{"formula": "Ba5IrBi2", "sg": "Pnma, #62", "xc": "r²SCAN+rVV10", "density of states at the Fermi level with spin-orbit coupling [per eV per atom]": 0.20}
{"formula": "Cu3Au2Zn2", "sg": "C2/m", "xc": "DFT (r2SCAN)", "density of states at the Fermi level with spin-orbit coupling [per eV per atom]": 0.27}
{"formula": "LaMgSn", "sg": "Pnma, #62", "xc": "DFT (r2SCAN)", "density of states at the Fermi level with spin-orbit coupling [per eV per atom]": 0.42}
{"formula": "Sc2Pd7Au3", "sg": "Fmmm", "xc": "DFT (r2SCAN)", "density of states at the Fermi level with spin-orbit coupling [per eV per atom]": 0.32}
{"formula": "CuAuBe4", "sg": "F-43m, #216", "xc": "DFT (r2SCAN)", "density of states at the Fermi level with spin-orbit coupling [per eV per atom]": 0.13}
{"formula": "TiIrAl", "sg": "P-62m, #189", "xc": "DFT (r2SCAN)", "density of states at the Fermi level with spin-orbit coupling [per eV per atom]": 0.18, "spin-orbit-corrected cohesive energy E_coh [eV/atom]": 5.82}
{"formula": "Ca2ZrPt3Si4", "sg": "P-4m2, #115", "xc": "DFT (r2SCAN)", "density of states at the Fermi level with spin-orbit coupling [per eV per atom]": 0.35, "spin-orbit-corrected cohesive energy E_coh [eV/atom]": 5.31}
{"formula": "Ta6MnGa2", "sg": "P-62m, #189", "xc": "DFT (r2SCAN)", "density of states at the Fermi level with spin-orbit coupling [per eV per atom]": 0.54}
{"formula": "Hf5Sn3N", "sg": "P6_3/mcm, #193", "xc": "DFT (r2SCAN)", "density of states at the Fermi level with spin-orbit coupling [per eV per atom]": 0.41}
{"formula": "Na3U2NpS6", "sg": "C2/m, #12", "xc": "DFT (r2SCAN)", "density of states at the Fermi level with spin-orbit coupling [per eV per atom]": 0.12}
{"formula": "Pd5AuSb", "sg": "P4/mmm, #123", "xc": "DFT (r2SCAN)", "density of states at the Fermi level with spin-orbit coupling [per eV per atom]": 0.44}
{"formula": "Co2NiPt3", "sg": "Cmmm, #65", "xc": "DFT (r2SCAN)", "density of states at the Fermi level with spin-orbit coupling [per eV per atom]": 0.78, "spin-orbit-corrected cohesive energy E_coh [eV/atom]": 5.01}
{"formula": "SrMg2Au2Ge2", "sg": "R-3m, #166", "xc": "DFT (r2SCAN)", "density of states at the Fermi level with spin-orbit coupling [per eV per atom]": 0.30}
{"formula": "Hf2Pd9Sn", "sg": "P4/mmm", "xc": "DFT (r2SCAN)", "density of states at the Fermi level with spin-orbit coupling [per eV per atom]": 0.17}
{"formula": "Hf2ZrCu6", "sg": "P6/mmm", "xc": "DFT (r2SCAN)", "density of states at the Fermi level with spin-orbit coupling [per eV per atom]": 0.41, "spin-orbit-corrected cohesive energy E_coh [eV/atom]": 4.70}
{"formula": "Sr2Pt3InGe4", "sg": "P-4m2, #115", "xc": "DFT (r2SCAN)", "density of states at the Fermi level with spin-orbit coupling [per eV per atom]": 0.37}
{"formula": "Ba4Bi3ScO12", "sg": "Im-3m", "xc": "DFT (r2SCAN)", "density of states at the Fermi level with spin-orbit coupling [per eV per atom]": 0.20}
{"formula": "V5Mo4Au", "sg": "P4/mmm", "xc": "DFT (r2SCAN)", "density of states at the Fermi level with spin-orbit coupling [per eV per atom]": 0.65}
{"formula": "Hf2NiAu3", "sg": "P4mm, #99", "xc": "DFT (r2SCAN)", "density of states at the Fermi level with spin-orbit coupling [per eV per atom]": 0.22}
{"formula": "HfWSi", "sg": "Pnma, #62", "xc": "DFT (r2SCAN)", "density of states at the Fermi level with spin-orbit coupling [per eV per atom]": 0.33, "spin-orbit-corrected cohesive energy E_coh [eV/atom]": 6.75}
{"formula": "neptunium monoantimonide", "sg": "P4/mmm, #123", "xc": "r²SCAN+rVV10", "density of states at the Fermi level with spin-orbit coupling [per eV per atom]": 0.58}
{"formula": "NbV2Sb", "sg": "P4_2/mmc, #131", "xc": "DFT (r2SCAN)", "density of states at the Fermi level with spin-orbit coupling [per eV per atom]": 0.34}
{"formula": "Ca2Pt4AgSi3", "sg": "P-4m2", "xc": "DFT (r2SCAN)", "density of states at the Fermi level with spin-orbit coupling [per eV per atom]": 0.50}
{"formula": "Ni3Sb2Te2", "sg": "C2/m, #12", "xc": "DFT (r2SCAN)", "density of states at the Fermi level with spin-orbit coupling [per eV per atom]": 0.55}